{"formula": "Ta5RhPt4", "sg": "P4/mmm", "xc": "r2SCAN", "N(E) within ~0.2 eV of E_F [states/eV per atom]": 0.596}
{"formula": "(110)-oriented orthorhombic Rh3 V2 surface", "sg": "Immm", "case": "t_film = 4.3 Å", "xc": "r2SCAN", "N(E) within ~0.2 eV of E_F [states/eV per atom]": 0.999}
{"formula": "(10-10)-oriented trigonal Nb1 V5 surface", "sg": "P-3m1", "case": "t_film = 3.7 Å", "xc": "PBEsol", "N(E) within ~0.2 eV of E_F [states/eV per atom]": 1.708}
{"formula": "(0001)-oriented rhombohedral Mo1 V4 surface", "sg": "R-3m", "case": "t_film = 8.7 Å", "xc": "PBEsol", "N(E) within ~0.2 eV of E_F [states/eV per atom]": 1.528}
{"formula": "(0001)-oriented rhombohedral Rh3 Ta1 surface", "sg": "R-3m", "case": "t_film = 4.4 Å", "xc": "HSE06", "N(E) within ~0.2 eV of E_F [states/eV per atom]": 0.689}
{"formula": "cubic Ir1 Ru1 Sc2", "sg": "Fm-3m", "xc": "LDA", "N(E) within ~0.2 eV of E_F [states/eV per atom]": 0.465, "Fermi-surface average of v_F [10⁵ m/s]": 7.222}
{"formula": "FeCo3Ge", "sg": "Cmcm", "case": "(001) surface, 7.9 Å film", "xc": "HSE03", "N(E) within ~0.2 eV of E_F [states/eV per atom]": 0.295, "spin polarization near the Fermi level [%]": 0.30, "maximum spin magnetic moment on a single atom [Bohr magnetons]": 3.358}
{"formula": "Co1 Ga1 Pt1 Ti1", "case": "(100)-cut slab, approximately 10 Å thick, with In on the outermost Ga sites", "xc": "PBEsol", "N(E) within ~0.2 eV of E_F [states/eV per atom]": 0.697}